DFT results

- Na3Ag3As2 (R-3m): HSE calculated band gap 0.9 eV